| crystal | space group | method | result |
|---|---|---|---|
| orthorhombic BaMg2Zn | Cmcm, No. 63 | r²SCAN | width of the photon-energy range with hyperbolic dispersion 0.00 eV; mean ε2 over 800–2500 nm (interband only, no Drude term) 33 |
| tetragonal BaPd2GeSe4 | I-42m, No. 121 | r2SCAN+rVV10 | Re(ε) at 633 nm 1.2; imaginary part of the dielectric function at 633 nm 7.9 |
| monoclinic AgBeCl3 | P21/c, No. 14 | r2SCAN+rVV10 shifted to the HSE06 gap | long-wavelength index of refraction 1.78; ion-clamped dielectric constant 3.16; refractive index at a wavelength of 589 nm 1.80; long-wavelength birefringence 0.033; birefringence Δn at 589 nm 0.035; Abbe value 44 |
| orthorhombic Yb3Pd4Ge4 | Immm, No. 71 | r²SCAN | Yb spin moment magnitude (with SOC) 0.14 Bohr magnetons; total spin moment M_spin with spin–orbit coupling (SOC) 0.27 μB per formula unit |
| monoclinic Bi2MoO4(TeO3)2 | C2/c, No. 15 | r2SCAN+rVV10 | E_hull 0.0 meV atom⁻¹; atomisation energy per atom 4.52 eV/atom; ρ_calc 7.21 g/cm³; energy of formation including the spin-orbit interaction -1.466 eV/atom |
| tetragonal La2Ir4Ga3Sb | P-4m2, No. 115 | r²SCAN | V_zz(La) 3.15 ×10²¹ V/m²; asymmetry parameter η of the La EFG tensor 0.25; magnitude of the La quadrupole coupling constant 15.7 MHz; highest ν_NQR(La) 3.34 MHz; V_zz(Sb) -5.65 ×10²¹ V/m²; asymmetry parameter η of the Sb EFG tensor 0.00 |
| TaCl4F | I-4 | r2SCAN+rVV10 shifted to the HSE06 gap | real part of the refractive index at 589 nm with the electric field perpendicular to c 1.88; n_c(589 nm) 2.07 |
| rhombohedral Zr2Pt2Zn15 | R-3m, No. 166 | r²SCAN | Re(ε) at 633 nm -3.5; imaginary part of the dielectric function at 633 nm 17 |